{"compound": "rhombohedral Bi2Te3", "space_group": "R-3m", "system": "Si on Te's site, on the 6c site with 3 Bi + 2 Te neighbours at a mean 3.36 Å, with the pure elements as reservoirs", "method": "rev-vdW-DF2 with HSE06 band edges", "remark": "not checked against measurements", "ΔHf (EF = E_VBM + Eg/2) [eV]": 2.14, "equilibrium charge state for a mid-gap Fermi level [e]": -2}
{"compound": "wurtzite-phase AlN (0001) layer between two grounded Ti-terminated TiN (111) contacts", "system": "8 cation planes thick, rock-salt TiN strained to fit the film, abrupt single-domain model, with 2/3 N added for each outermost cation at its top interface, polarized toward the top interface", "method": "PBEsol on r2SCAN+rVV10 geometries", "remark": "not checked against measurements; sensitive to spin in the reference capacitor", "change in electron barrier height at the top interface relative to the stoichiometric interface [eV]": 0.48}
{"compound": "Ge", "space_group": "Fd-3m, no. 227", "system": "Ge vacancy at the 90° Shockley partial dislocation, Burgers vector 1/6⟨112⟩, line along ⟨110⟩, glide plane (111), core structure: glide set, with the single-period reconstruction, one defect per 16.1 Å of line", "method": "dielectric-dependent r2SCAN hybrid on r2SCAN geometries", "remark": "the same calculation in r2SCAN missed its lab check in Si; an electronic state is unsure; may include the metastable core's own relaxation", "binding energy to the dislocation (positive = attractive) for a mid-gap Fermi level, charge state -1 at the core and -2 in the bulk [eV]": 2.02}
{"compound": "amorphous In-Ga-O with In:Ga = 1:5", "system": "Ga atom (bonded to 4 O; 2.14 Å from the defect) at an O vacancy with two H 3.9 and 4.1 Å away (charge 0; as two H on metals; the missing O was bonded to 3 Ga; the metals nearest to the vacant site are Ga at 2.1 Å, Ga at 2.1 Å, Ga at 2.8 Å, Ga at 2.9 Å and Ga at 2.9 Å)", "method": "r2SCAN meta-GGA", "remark": "not checked against measurements; a learned potential made the glass; includes a lasting rearrangement of the glass; with the core hole its sign may differ", "initial-state Ga 1s binding energy relative to the average for gallium in the defect-free film [eV]": 0.86, "ΔEB(Ga 1s, initial state) with respect to the same site in the defect-free cell [eV]": 0.31}
{"compound": "H-capped diamond(111) (one H on every first-layer C) with adsorbed OH", "system": "coverage 1.14 per nm², reacted: OH2 (with H from the surface, unbound)", "method": "HSE06-D3//r2SCAN+rVV10", "remark": "not checked against measurements", "reaction energy for chemisorption from the gas, with reaction at the surface (negative = exothermic) [eV]": -1.11}
{"compound": "the reaction Al(CH3)2Cl* → Al(CH3)2* + Cl* on Al/Ni-terminated NiAl(110) precovered with 2.4 acac per nm²", "system": "1.64 nm² cell, acac: acetylacetonate", "method": "harmonic transition-state theory on RPBE//rev-vdW-DF2", "remark": "the saddle has no imaginary mode on a rigid slab; may be too fast, as any rise to the separated fragments isn't counted", "log10 γ (reaction probability per gas-phase collision with the surface, no blocking by the layer, 300 °C)": -11.7}
{"compound": "an extra Be atom in amorphous W36Si14N50", "system": "relaxed from the largest voids, mean over sites", "method": "r2SCAN meta-GGA", "remark": "a learned potential made the glass", "magnetic moment of Be at rest (not at a saddle point) [Bohr magnetons]": 0, "shortest Be–X distance (X = any atom), relaxed geometry [Å]": 1.64}
{"compound": "W", "space_group": "Im-3m", "system": "Ir on W's site", "method": "PBEsol on r2SCAN geometries", "remark": "not checked against measurements", "solution energy of Ir relative to bulk Ir [eV]": 0.80}
{"compound": "Ti on Ga's site with added H near the interface of amorphous HfO2 on amorphous InGaZnO4", "system": "2.9 Å into the amorphous InGaZnO4 from interface 1", "method": "HSE06 hybrid DFT", "remark": "one site in one model", "net spin moment of the cell at charge +2 [Bohr magnetons]": 0.00}
{"compound": "orthorhombic (Pca2_1) HfO2(001) ferroelectric capacitor with N-terminated NbN(111) electrodes at zero bias", "system": "abrupt monodomain MFM stack, ferroelectric of 8 cation layers, rs-NbN strained to its lattice, P with respect to cubic fluorite", "method": "PBEsol on r2SCAN+rVV10 geometries", "remark": "the same calculation in r2SCAN+rVV10 missed its lab check; an electrode reconstructed; includes any change in the interface's bonding", "ΔΦB for electrons (P away from electrode − P toward electrode) [eV]": -1.34}
{"compound": "amorphous Ga-Zn-O with Ga:Zn = 1:1", "system": "Zn atom (bonded to 4 O; 3.26 Å from the defect) at an O vacancy holding one H (charge -1; as H on metal; the missing O was bonded to 2 Ga and 1 Zn; nearest metals Zn at 1.7 Å, Ga at 1.7 Å, Ga at 2.1 Å, Zn at 3.4 Å and Ga at 3.5 Å)", "method": "r2SCAN meta-GGA", "remark": "not checked against measurements; a learned potential made the glass; metals trap two of the electrons; without the cell's charged background, about 0.2 eV higher per unit of positive charge; with the core hole its sign may differ", "initial-state Zn 1s binding energy relative to the average for zinc in the defect-free film [eV]": -0.10, "ΔEB(Zn 1s, initial state) with respect to the same site in the defect-free cell [eV]": -0.06}
{"compound": "zinc-blende GaSb", "space_group": "F-43m", "system": "Ta on Ga's site, neutral, 2 unpaired electrons, 1e20 defects/cm³", "method": "PBEsol (partly with r2SCAN force constants) + T-matrix and Boltzmann transport", "remark": "the same calculation in r2SCAN missed its lab check; leaves out scattering by the defect's spin or reorientation; the host's gap nearly or wholly closes in this functional; sensitive to a small gap between the defect's levels", "lattice thermal conductivity κL at 200 K [W/mK]": 19.6, "lattice thermal conductivity κL at 400 K [W/mK]": 11.1, "lattice thermal conductivity κL at 600 K [W/mK]": 7.69}
{"compound": "GaN", "space_group": "P63mc, no. 186", "system": "brittle cleavage on a (10-10) plane containing an interstitial hydrogen layer, wurtzite-type, H sheet concentration 3.02 nm⁻², i.e. 1 per 2 (1×1) cells of the plane, no net charge, interplanar gap of 1.84 Å at the cut, each half ending in Ga and N, H inside the crystal prior to cleavage", "method": "r2SCAN meta-GGA", "Bader charge on H [e]": 0.22, "shortest hydrogen-nitrogen distance [Å]": 1.061, "atomic magnetic moment of hydrogen [Bohr magnetons]": 0.02, "dilation normal to the plane of the sheet [Å]": 0.23}
{"compound": "uncovered (111) face of palladium", "system": "C atom (bonded to 3 H and Si; one of 2 alike) of intact adsorbed SiMe2(NMe2)2, surface concentration Γ = 0.95 nm⁻²", "method": "RPBE ΔSCF on r2SCAN+rVV10 geometries", "remark": "its lab check passed, but had no case like this", "binding energy of the C 1s photoemission line (zero at the Fermi level, calibrated using one measured line) [eV]": 284.22}
{"compound": "zinc-blende GeSi", "space_group": "F-43m", "system": "S on Ge's site, ordered model, neutral, 1e20 defects/cm³", "method": "HSE06 (partly with r2SCAN force constants) + T-matrix and Boltzmann transport", "remark": "the same calculation in r2SCAN missed its lab check; rough, as its electronic state depends on the k-points; the real, disordered material conducts heat much less well; rough, as a distortion around the defect is nearly unstable; the force constants are rough", "loss of lattice thermal conductivity (LTC) at 300 K [%]": 82, "1/κ_defective − 1/κ_pristine at 300 K [m K/kW]": 34}
{"compound": "w-AlN", "system": "(Zn_Al + Zn_Al) complex, charge 0, spin 1, about Cs symmetry, nucleus: Al with 4 N at 1.87 to 1.90 Å, 1.87 Å from the atom with the most spin, mean of 2 alike", "method": "r2SCAN on HSE06 geometries", "remark": "sensitive to the k-mesh; the isotropic part lacks core polarization", "²⁷Al isotropic hyperfine coupling constant [MHz]": -12.5, "axial part b of the aluminum-27 hyperfine interaction (A∥ = A_iso + 2b) [MHz]": 0.34}
{"compound": "CH3OH(ads) → CH3(ads) + OH(ads) on ethylbenzene-precovered Ru(10-15) (1.8 PhEt per nm²)", "system": "1.69 nm² cell, PhEt: ethylbenzene", "method": "harmonic transition-state theory on rev-vdW-DF2", "remark": "this method missed its lab check on clean surfaces' barriers; only an estimate, as no saddle converged", "200 °C forward rate constant, log10(k/s⁻¹)": -2.1, "300 °C forward rate constant, log10(k/s⁻¹)": 0.6, "400 °C forward rate constant, log10(k/s⁻¹)": 2.5, "300 °C reverse rate constant per site at unit coverages, log10(k/s⁻¹)": -11.8, "log10 γ (reaction probability per gas-phase collision with the surface, no blocking by the layer, 300 °C)": -10.1}
{"compound": "SiO2 on a Si(001) substrate (model #2)", "system": "Si dangling bond (backed by three Si, a centre of the Pb family) with added H near the interface, 1.1 angstroms inside the silicon from interface 1", "method": "HISS", "remark": "one site in one model; shallow levels aren't counted; a lower structure may be missing", "charge state stable for all Fermi levels in the Si band gap [e]": 0.00}
{"compound": "a shorted capacitor of tetragonal (P4mm) PbZr0.5Ti0.5O3 (001) between Pd(001) electrodes", "system": "16 cation planes thick, ending in (Zr,Ti)O2 below and PbO above, ordered alloy, fcc Pd strained to fit the film, single domain, polarized away from the top interface, planes counted from the interface that the polarization points away from", "method": "r2SCAN+rVV10", "remark": "not checked against measurements; an interface reacted", "cation–anion polar displacement along the film normal in cation plane 7 [Å]": 0.42, "cation–anion polar displacement along the film normal in cation plane 8 [Å]": 0.32, "cation–anion polar displacement along the film normal in cation plane 9 [Å]": 0.42, "cation–anion polar displacement along the film normal in cation plane 10 [Å]": 0.32, "cation–anion polar displacement along the film normal in cation plane 11 [Å]": 0.42, "cation–anion polar displacement along the film normal in cation plane 12 [Å]": 0.32}
{"compound": "zinc-blende SiC", "system": "point defect Mg_C, spin-1/2 defects of charge +1 at 1×10²⁰ cm⁻³, off-site Mg in a vacancy-interstitial-type geometry, free-carrier scattering omitted", "method": "HSE06 (partly with r2SCAN force constants) + T-matrix and Boltzmann transport", "remark": "the same calculation in r2SCAN missed its lab check on dopants that give free carriers; leaves out scattering by the defect's spin or reorientation; may not be converged in the phonon mesh; rough, as its electronic state depends on the k-points", "κL (300 K, defect mass perturbation only) [W/mK]": 481}
{"compound": "amorphous Ga-Zn-O with Ga:Zn = 5:1", "system": "O atom (of a hydroxyl; neighbours Ga at 2.06 Å (which has 6 O), Zn at 2.07 Å (4 O), Ga at 2.25 Å (5 O); H at 0.971 Å; 0.97 Å from the defect) at interstitial H (charge +1; as a hydroxyl; nearest metals Ga at 2.3 Å, Zn at 2.3 Å, Ga at 2.6 Å, Ga at 2.7 Å and Ga at 2.8 Å)", "method": "HSE06 ΔSCF on r2SCAN geometries", "remark": "a learned potential made the glass; includes a lasting rearrangement of the glass; without the cell's charged background, about 0.2 eV higher per unit of positive charge", "ΔBE(O 1s) relative to the O mean in the defect-free film [eV]": 1.13}
{"compound": "sixfold-coordinated site on the α-AlF3 (01-12) surface", "system": "ligand transfer F* + Al(C2H5)3 → C2H5* + AlF(C2H5)2, which hands C2H5 to a top Al atom (originally bonded to 6 F), lateral cell area of 1.92 nm²", "method": "r2SCAN+rVV10", "ZPVE correction to the activation barrier from the adsorbed state [eV]": -0.03, "zero-point energy correction to the transition-state energy, relative to the separated reactants [eV]": 0.00, "ZPE correction to the adsorption energy before reaction [eV]": 0.03}
{"compound": "LiNbO3-type LiTaO3", "system": "point defect Be_Ta", "method": "r2SCAN meta-GGA", "remark": "this charge state isn't settled", "dNN(Be–O) at q = 0 [Å]": 1.59, "off-center distance of the Be dopant, charge state 0 [Å]": 0.82, "dNN(Be–O) at q = -3 [Å]": 1.58, "off-center distance of the Be dopant, charge state -3 [Å]": 0.84}
{"compound": "alpha-Al2O3", "system": "(V_O + C_Al) complex, spin-polarized, total moment 2 μB at charge state -1 and 1 μB at charge state -2", "method": "HSE06 hybrid DFT", "remark": "the same atoms are lower as another defect; it has rearranged away from the named sites; from an extrapolated curve; such barriers missed their lab check, and real ones can be far lower", "ΔEb for hole capture, q = -2 (classical, from potential energy curves along the configuration coordinate) [eV]": 1.48}